{"compound": "one Ni atom on a free-standing octahedral (1T) HfSe₂ monolayer missing one Se atom from the upper face and a nearest Se atom from the lower face", "system": "where it lands", "method": "r2SCAN+rVV10", "remark": "this method missed its lab check", "distance from the sheet's mid-plane [Å]": 0.90}
{"compound": "pair of neutral La and Pt atoms in vacuum", "system": "lowest electronic state found, spin-unrestricted", "method": "scalar-relativistic r2SCAN", "remark": "spin-contaminated, so the true ground state's may differ", "net number of unpaired spins (0.7 Å apart)": 1}
{"compound": "amorphous SiO2 with 4.1 OH per nm²", "system": "O atom (in a molecule with no bond to the surface; bonded to C; accepting 2 H bonds from O) of intact adsorbed MeCHO, coverage 0.69 per nm²", "method": "r2SCAN+rVV10", "remark": "one small patch, and a learned potential made the glass; the surface is metastable, as it has a lower form; at best metastable, as a reacted form is lower", "bond length O-C [Å]": 1.22, "shortest hydrogen-bond length from H to its acceptor (accepted from O) [Å]": 1.72, "height above the adsorbate-free surface's top heavy atom [Å]": -0.4}
{"compound": "layer of I adatoms on the (110) surface of RhAl with mixed Al-Rh termination", "system": "1.01 nm² cell", "method": "rev-vdW-DF2", "remark": "not checked against measurements", "mean formation energy per adsorbate (1.0 per nm², against I2(g)) [eV]": -2.01, "mean formation energy per adsorbate (2.0 per nm², against I2(g)) [eV]": -2.01, "mean formation energy per adsorbate (3.0 per nm², against I2(g)) [eV]": -2.03, "mean formation energy per adsorbate (4.0 per nm², against I2(g)) [eV]": -2.06, "mean formation energy per adsorbate (4.9 per nm², against I2(g)) [eV]": -1.85, "mean formation energy per adsorbate (5.9 per nm², against I2(g)) [eV]": -1.73}
{"compound": "aqueous reaction Si(NH₂)₃-NHSiF₃ + OH⁻ (Si–N scission, SiN_x cluster model)", "system": "3 further explicit waters, etchant at 1 mol/L, associative path", "method": "ωB97M-V/SMD//B3LYP-D4", "remark": "this method missed its lab check", "electronic energy of the reactant complex relative to the separated reactants [kJ/mol]": -51.0, "electronic energy of the first transition state relative to the separated reactants (Si-O forms and H transfer) [kJ/mol]": -8.1, "electronic energy of the intermediate relative to the separated reactants (adduct) [kJ/mol]": -55.8, "electronic energy of the second transition state relative to the separated reactants (Si-N breaks) [kJ/mol]": -28.7, "electronic energy of the product complex relative to the separated reactants [kJ/mol]": -83.6}
{"compound": "nitrogen at the coincidence-lattice interface of rhodium (111) with the titanium-terminated (111) face of TiN", "system": "one solute atom per 1.00 nm², matched at 16:13 surface cells, rotated by 13.9°, TiN strained by -0.4% and -0.4%", "method": "DFT-r2SCAN", "remark": "this method missed its lab check; an idealized interface, with no sites tried inside the TiN; the conductor would break within itself first", "Rice-Wang change in the work of separation per solute atom (negative if embrittling) (solute on the Rh fracture surface) [eV]": -0.20, "change in the work of separation per area (solute on the Rh fracture surface) [J/m²]": -0.03}
{"compound": "MFM capacitor at V = 0 (film: Pca21 Hf₀.₅Zr₀.₅O₂ (111), both electrodes: Co (0001))", "system": "6 cation planes thick, ordered alloy, hcp Co strained to fit the film, abrupt single-domain model, polarization counted from cubic fluorite", "method": "r2SCAN+rVV10", "remark": "not checked against measurements", "lower principal strain of the electrode to fit the film (positive if tensile) [%]": -3.5, "higher principal strain of the electrode to fit the film (positive if tensile) [%]": -1.0}
{"compound": "zinc blende Si₀.₅Ge₀.₅", "system": "Fe interstitial defect (Feᵢ), an ordered alloy, charge +1, spin 3/2, about C3v symmetry", "method": "r2SCAN on HSE06 geometries", "net spin on all the Fe atoms [electrons]": 2.64, "net spin on all the Ge atoms [electrons]": 0.12, "net spin on all the Si atoms [electrons]": 0.25}
{"compound": "lanthanum-doped wurtzite Al₀.₆₇Sc₀.₃₃N (8.33% of cation sites)", "system": "(0001) film at -2% biaxial strain, one quasi-random Al28Sc16La4N48 cell", "method": "r2SCAN+rVV10", "mean Bader charge of Al [e]": 2.49, "mean Bader charge of Sc [e]": 1.87, "mean Bader charge of La [e]": 1.78, "mean Bader charge of N [e]": -2.22}
{"compound": "first transition state in the aqueous oxidation of the In-P bond of InCl2(H2O)-PH2 (a cluster model of InP) by H2O2", "system": "3 further explicit waters, etchant at 1 mol/L, multistep oxidation; at this point: H transfer", "method": "B3LYP-D4/C-PCM", "In-P distance (bond to the leaving group) [Å]": 2.522, "magnitude of the imaginary frequency [cm-1]": 1031}
{"compound": "one Rh atom on free-standing pristine monolayer h-BN", "method": "RPBE on r2SCAN+rVV10 geometries", "remark": "not checked against measurements", "barrier to pass through the sheet from where it lands [eV]": 5.19}
{"compound": "amorphous Ga-Zn oxide (Ga:Zn = 1:5)", "system": "Zn atom (with a share of the trapped electrons; neighbours O at 1.94, 2.00 and 2.16 Å; nearest metal Zn at 2.54 Å; 3.7 Å from the defect) at interstitial H (charge -1; as a hydroxyl; nearest metals Zn at 2.4 Å, Zn at 2.4 Å, Zn at 2.6 Å, Zn at 2.6 Å and Zn at 3.3 Å)", "method": "DFT-r2SCAN", "remark": "not checked against measurements; a learned potential made the glass; it may ionize in a larger cell; metals trap two of the electrons, and in HSE06 such forms are almost never as stable as charge +1; includes a lasting rearrangement of the glass; without the cell's charged background, about 0.2 eV higher per unit of positive charge; with the core hole its sign may differ", "initial-state Zn 1s binding-energy shift (relative to its element's mean in the defect-free film) [eV]": 0.46, "initial-state Zn 1s binding-energy shift (relative to the same atom without the defect) [eV]": 0.46}
{"compound": "low-density non-crystalline InGaZnO₄ (mass density 5.24 g/cm³)", "system": "In atom (bonded to 5 O at 2.09 to 2.15 Å), defect-free, quenched sample 7", "method": "HSE06 on r2SCAN geometries", "remark": "such values missed their lab check, which had only other elements; a learned potential made the glass", "quadrupole coupling C_Q of ¹¹⁵In [MHz]": -169}
{"compound": "Si on N's site in free-standing monolayer h-BN", "method": "DFT-HSE06", "remark": "such sites, shapes and spins missed their lab check", "net spin moment (charge -1) [μB]": 0.0, "distance from the Si atom to its nearest neighbour, B (charge -1) [Å]": 1.96, "Bader charge of the Si atom (charge -1) [e]": 1.30}
{"compound": "an isolated pair of neutral Nb and Au atoms", "system": "lowest electronic state found", "method": "scalar-relativistic r2SCAN", "energy of the next electron configuration found above the lowest (1.4 Å apart) [eV]": 0.32, "energy of the next electron configuration found above the lowest (1.5 Å apart) [eV]": 0.57, "energy of the next electron configuration found above the lowest (1.6 Å apart) [eV]": 0.71, "energy of the next electron configuration found above the lowest (1.8 Å apart) [eV]": 0.55, "energy of the next electron configuration found above the lowest (2 Å apart) [eV]": 0.30, "energy of the next electron configuration found above the lowest (2.2 Å apart) [eV]": 0.17}
{"compound": "gaseous Ir(C5Me5)(C2H4)2", "system": "name: bis(ethylene)(pentamethylcyclopentadienyl)iridium", "method": "PBE0-D3(BJ)//ωB97X-D3(BJ)", "remark": "not checked against measurements", "vertical ionization energy [eV]": 6.83, "adiabatic ionization energy [eV]": 6.41}
{"compound": "hcp Os", "method": "RPBE", "remark": "not checked against measurements", "ballistic conductance per area (across the (0001) plane) [×10¹⁵ S/m²]": 1.41, "ballistic conductance per area (across the (10-10) plane) [×10¹⁵ S/m²]": 1.11, "ballistic conductance per area (across the (11-20) plane) [×10¹⁵ S/m²]": 1.16, "ballistic conductance per area (across the (10-11) plane) [×10¹⁵ S/m²]": 1.31, "ballistic conductance per area (mean over all planes) [×10¹⁵ S/m²]": 1.32}
{"compound": "IrAl intermetallic", "space_group": "#221", "system": "random substitution of aluminum by copper, 6.1 per 100 lattice sites, or 12% of the Al sites", "method": "DFT-PBEsol", "typical distance from Cu to the nearest Cu [Å]": 3.37, "typical distance from Cu to the nearest Al [Å]": 2.93, "typical distance from Cu to the nearest Ir [Å]": 2.57, "typical distance from Al to the nearest Al [Å]": 2.97, "typical distance from Al to the nearest Ir [Å]": 2.55, "typical distance from Ir to the nearest Ir [Å]": 2.97}
{"compound": "amorphous multicomponent oxide with In, Ga and Zn cations in a mole ratio of 4:1:1", "system": "12 Zn atoms, defect-free, quenched sample 1", "method": "LAK on r2SCAN geometries", "remark": "such values missed their lab check; a learned potential made the glass", "mean size of the quadrupole coupling C_Q of ⁶⁷Zn (over all) [MHz]": 22.7, "mean size of the quadrupole coupling C_Q of ⁶⁷Zn (over the 9 bonded to 4 O) [MHz]": 23.1}
{"compound": "gas-phase dissociative ionization e⁻ + SiCpMe3 → SiCpMe2⁺ + CH3 + 2 e⁻", "method": "r2SCAN-D4//ωB97X-D3(BJ)", "remark": "not checked against measurements", "thermochemical threshold energy at 0 K [eV]": 9.10}
{"compound": "F at the Σ3 (112)[1-10] symmetric tilt grain boundary in fcc Rh", "system": "one solute atom per 0.71 nm²", "method": "DFT-PBEsol", "remark": "the same calculation in r2SCAN missed its lab check", "segregation energy from a substitutional site in bulk Rh (negative if bound) (most stable site) [eV]": -1.04}
{"compound": "oxidative addition Ni(PF₃)₃(g) + SiH₂Cl₂(g) → Ni(SiH₂Cl)Cl(PF₃)₃(g)", "method": "ωB97X-D3(BJ)", "remark": "a species has a lower, rearranged form", "Hirshfeld charge on the Ni in the product [e]": -0.20}
{"compound": "amorphous multicomponent oxide with In, Ga and Zn cations in a mole ratio of 3:1:2", "system": "O atom (bonded to 2 In and 1 Ga; 2.60 Å from the defect) at an O vacancy (charge 0; the missing O was bonded to 2 In, 1 Ga and 1 Zn; nearest metals In at 1.5 Å, In at 1.7 Å, Ga at 2.3 Å, Zn at 2.9 Å and Ga at 3.4 Å)", "method": "DFT-r2SCAN", "remark": "such values missed their lab check; a learned potential made the glass; includes a lasting rearrangement of the glass", "quadrupole coupling C_Q of ¹⁷O [MHz]": 5.00, "field-gradient asymmetry η": 0.47}
{"compound": "Al₃Sc intermetallic", "space_group": "#221", "system": "freestanding NW (wire axis ∥ [110], D = 1.16 nm), 36 atoms per repeat, as Al27Sc9", "method": "DFT-r2SCAN", "mean change in bond length on relaxing from the ideal cut [%]": -0.3, "largest distance between nuclei across the wire [Å]": 10.9}